Calculated properties

* Cu4La3Zn7 (C2/m, #12), V_{Cu}^0 (9-fold site), 28-atom supercell, referenced to the pure elements: HSE06 (remark: doubtful: it includes the strain energy of another functional's geometry) formation energy E_f 0.68 eV
* Mo2S8SnW (P-6m2, #187), S_{Mo}^0, 48-atom supercell, referenced to the pure elements: SevenNet-0+D3(BJ) (machine-learned potential) formation energy E_f 4.75 eV
* La2Ir4CuGa3 (P-4m2), neutral Ir vacancy (site 1 of 3), 30-atom cell, from the pure elements: r2SCAN formation energy E_f 1.55 eV
* Ge7S3SeTe3 (P1, #1), Se_{S}^0 (site 2 of 3), 70-atom supercell, referenced to the pure elements: SG4 (remark: doubtful: it includes the strain energy of another functional's geometry) formation energy E_f -0.10 eV
* Al4CoRh2 (P4/mmm, #123), Ar_{i}^0, 28-atom supercell, referenced to the pure elements: r2SCAN formation energy E_f 5.57 eV
* AlBaGa (P3m1, #156), V_{Al}^0, 54-atom supercell, referenced to the pure elements: PBEsol formation energy E_f 1.27 eV
* MgZn3S2Te2 (P3m1), neutral Te vacancy (site 2 of 4), 48-atom cell, from the pure elements: HSE06 (remark: doubtful: it includes the strain energy of another functional's geometry) formation energy E_f 2.49 eV
* Ni5InP (P4/mmm), neutral Ni vacancy (12-fold site), 28-atom cell, from the pure elements: MACE-MPA-0 (machine-learned potential) formation energy E_f 0.44 eV
* Ge3Sc (Cmcm, #63), Ge_{Sc}^0, 32-site supercell, μ_Ge at the Ge-rich limit: PET-OMat-S (machine-learned potential) formation energy E_f 1.89 eV
* Pd12SbSc3 (P4/mmm, #123), Sc_{Pd}^0 (site 4 of 5), 32-atom supercell, referenced to the pure elements: PBEsol formation energy E_f -0.17 eV
* MgO6Sn3Zn2 (Cm, #8), V_{Sn}^0 (site 1 of 3), 24-atom supercell, referenced to the pure elements: SevenNet-0+D3(BJ) (machine-learned potential) formation energy E_f 3.34 eV
* Ge5Se2Sn2Te5 (Cm, #8), Sn_{Ge}^0 (site 4 of 5), 42-atom supercell, referenced to the pure elements: r2SCAN+SOC (remark: doubtful: it includes the strain energy of another functional's geometry) formation energy E_f -0.37 eV
* Mg3S2Se (Cc, #9), V_{S}^0 (site 1 of 2), 72-atom supercell, referenced to the pure elements: HSE06 (remark: doubtful: it includes the strain energy of another functional's geometry) formation energy E_f 4.52 eV
* Au2InZn2 (I4/mmm, #139), V_{In}^0, 25-atom supercell, referenced to the pure elements: PBEsol formation energy E_f 0.97 eV
* C2Cr4GeIn (P-6m2, #187), V_{Ge}^0, 32-atom supercell, referenced to the pure elements: r2SCAN (remark: doubtful) formation energy E_f -0.67 eV
* HfTiIr2Co2Zn2 (P-4m2), neutral Zn vacancy (site 1 of 2), 32-atom cell, from the pure elements: r2SCAN+SOC (remark: doubtful: it includes the strain energy of another functional's geometry) formation energy E_f 2.95 eV
* CMo2Si2Y (P4/mmm, #123), Y_{i}^0, 48-atom supercell, referenced to the pure elements: LDA (remark: doubtful: it includes the strain energy of another functional's geometry) formation energy E_f 3.26 eV
* Y2NCl3 (Pbcn), neutral Cl vacancy (8-fold site), 24-atom cell, from the pure elements: LDA (remark: doubtful: it includes the strain energy of another functional's geometry) formation energy E_f 4.70 eV
* Ga4SSeTe2, V_{Ga}^0 (site 5 of 8) in a sheet, 32-atom supercell, referenced to the pure elements: PBEsol+D3 (remark: doubtful: it includes the strain energy of another functional's geometry) formation energy E_f 2.35 eV
* CuGe2La2Pd (P-6m2, #187), V_{Cu}^0, 24-atom supercell, referenced to the pure elements: optB88-vdW (remark: doubtful: it includes the strain energy of another functional's geometry) formation energy E_f 1.06 eV
* Pd8In2Bi (P4/mmm), neutral Bi-on-Pd antisite (site 1 of 3), 33-atom cell, from the pure elements: r2SCAN formation energy E_f 1.01 eV
* CoH6K2Mg (P-3, #147), K_{i}^0, 30-atom supercell, referenced to the pure elements: PBEsol formation energy E_f 1.87 eV
* Ni2Sn3 (P63/mmc, #194), V_{Sn}^0 (10-fold site), 30-site supercell, μ_Sn at the Sn-rich limit: r2SCAN formation energy E_f 1.46 eV
* Al3CuSi2Zr3 (P31m, #157), Si_{Al}^0, 54-atom supercell, referenced to the pure elements: PBEsol formation energy E_f 0.35 eV
* Al2Ga3P2Sb3 (R3m, #160), Sb_{Ga}^0 (next to 1 P and 3 Sb), 30-atom supercell, referenced to the pure elements: MS1 (remark: doubtful: it includes the strain energy of another functional's geometry) formation energy E_f 2.32 eV
* RhTaZr2 (P4/mmm, #123), Zr_{Ta}^0, 32-atom supercell, referenced to the pure elements: optPBE-vdW (remark: doubtful: it includes the strain energy of another functional's geometry) formation energy E_f 0.04 eV
* BiCu2LaO2Te2 (P4mm, #99), V_{Te}^0 (site 2 of 2), 32-atom supercell, referenced to the pure elements: GAM (remark: doubtful: it includes the strain energy of another functional's geometry) formation energy E_f 1.58 eV
* PdAu6Sn (P-6m2), neutral Au vacancy (site 2 of 2), 24-atom cell, from the pure elements: AM05 (remark: doubtful: it includes the strain energy of another functional's geometry) formation energy E_f 0.98 eV
* MoN4Ta2W (P3m1, #156), V_{Ta}^0 (site 2 of 2), 32-atom supercell, referenced to the pure elements: SevenNet-l3i5 (machine-learned potential) formation energy E_f 1.33 eV
* GeSiZr3 (C2/m, #12), V_{Zr}^0 (next to 2 Ge and 4 Si), 30-atom supercell, referenced to the pure elements: SOGGA11 (remark: doubtful: it includes the strain energy of another functional's geometry) formation energy E_f 3.34 eV
* C2N2NbZr3 (R-3m, #166), Zr_{Nb}^0, 32-atom supercell, referenced to the pure elements: PET-OMat-S (machine-learned potential) formation energy E_f -0.74 eV
* Ga2In2STe5 (Cm, #8), V_{Te}^0 (next to 2 In), 30-atom supercell, referenced to the pure elements: HSE06 (remark: doubtful: it includes the strain energy of another functional's geometry) formation energy E_f 0.92 eV